Computed values

At the RPBE//rev-vdW-DF2 level, the reaction Co(Me-amd)* → Co* + Me-amd* on Co/Si-terminated CoSi2(110) (Me-amd: N,N'-dimethylacetamidinate) (remark: this method puts whole depositions too far uphill) shows a reaction energy with each species adsorbed separately of -0.55 eV.
At the harmonic transition-state theory on optB88-vdW//rev-vdW-DF2 level, the reaction Ir(hfac)(CO)2* → Ir(CO)2* + hfac* on Ir(211) precovered with 5.5 H per nm² (1.82 nm² cell, hfac: hexafluoroacetylacetonate) (remark: the same calculation in rev-vdW-DF2 missed its lab check on clean surfaces' barriers; may be too fast, as any rise to the separated fragments isn't counted) shows a log10(k_f/s⁻¹) at 200 °C of 10.6, a log10(k_f/s⁻¹) at 300 °C of 11.1, a log10(k_f/s⁻¹) at 400 °C of 11.4 and a log10 of the unblocked reaction probability per gas-surface encounter at 300 °C (no blocking by the layer) of 0.0.
At the binary-encounter-Bethe (BEB) theory on G0W0 levels//ωB97X-D3(BJ) level, gaseous Ta(SiCl3)Cl4 (name: tetrachloro(trichlorosilyl)tantalum) (remark: not checked against measurements) shows a k_ion (Maxwellian electrons, k_BT = 2 eV) of 5.7e-16 m³/s, a k_ion (Maxwellian electrons, k_BT = 3 eV) of 5.6e-15 m³/s, a k_ion (Maxwellian electrons, k_BT = 5 eV) of 4e-14 m³/s and a k_ion (Maxwellian electrons, k_BT = 10 eV) of 2.2e-13 m³/s.
At the PBEsol on HSE06 geometries level, interstitial Fe in diamond-cubic Ge (Fd-3m) (at the measured lattice, charge +1, spin 3/2, about C3v symmetry) shows a summed spin population Σρ(Fe) of 2.46 electrons and a summed spin population Σρ(Ge) of 0.54 electrons.